First-principles data

triclinic Zn11NiHf [No. 2]
functional: r2SCAN+rVV10
N(E) within ~0.4 eV of E_F: 0.292 states/eV per atom

InGaAlSb3 [P3m1]
functional: r2SCAN+D3(BJ)-ATM
calculated E_gap (HOMO-LUMO): 0.193 eV

orthorhombic Cu3Sr2O5 [No. 65], Co dopant on a Cu site (site 1 of 2), 1 in 12
functional: HISS
largest on-site spin moment: 2.576 Bohr magnetons

orthorhombic ZnMgTe2(1 0 0) surface [No. 33], 11.4 Å film
functional: r2SCAN
calculated minimum direct band gap: 2.652 eV

rhombohedral AlFe3Ge [No. 166]
functional: PBEsol
formation energy: -0.20 eV/atom

orthorhombic PdCa3Ge3 [No. 63], neutral C interstitial defect, 28-atom cell
functional: MS-B86bl
N(E) within ~0.4 eV of E_F: 0.329 states/eV per atom

SrMg5 [P4/mmm], neutral Sr vacancy, 54-atom cell
functional: PBEsol
N(E) within ~0.4 eV of E_F: 0.517 states/eV per atom

monoclinic Hf2ScYP4 [No. 10], As dopant on a P site (next to 3 Hf, 1 Sc and 2 Y), 1 in 16
functional: r2SCAN
ΔE_sub: 0.42 eV

tetragonal Ga2PdRhLa(1 0 0) surface [No. 129], 8.7 Å film
functional: r2SCAN
mean nearest-neighbour (NN) spacing: 2.576 Å
film thickness measured between the outermost atomic centers: 6.864 Å
minimum interatomic distance: 2.422 Å

Ag2Cu [P-3m1], Ni substituting for Ag (site 2 of 3), 1 in 24
functional: r2SCAN
ΔE_sub: 0.75 eV

tetragonal ZrP2S6 [No. 84], C dopant on a P site, 1 in 8
functional: r2SCAN
calculated largest energy gap near the Fermi level: 1.765 eV
calculated E_gap (HOMO-LUMO): 0.000 eV

cubic CaSiO3 perovskite [No. 221], Bi dopant on a Si site, 1 in 8
functional: r2SCAN+rVV10
total magnetization of the cell: 0.926 Bohr magnetons
largest on-site spin moment: 0.156 Bohr magnetons

NiCl2 [P63mc]
functional: r2SCAN+rVV10
largest on-site spin moment: 1.594 Bohr magnetons
measured: NiCl2 (CdCl2 type, R-3m): ordered moment 2.11 μB (for Ni)

Fr5HF4 [I4/m], (001) surface, 9.2 Å film
functional: PBEsol
E_vac − E_CBM: 0.77 eV

monoclinic CuFeZr3 [No. 12]
functional: LDA
remark: doubtful: it includes the strain energy of another functional's geometry
formation energy: -0.10 eV/atom

BaMgZnGa2 [I-4m2], (100) surface, 6.8 Å film
functional: PBEsol
E_vac − E_F: 3.24 eV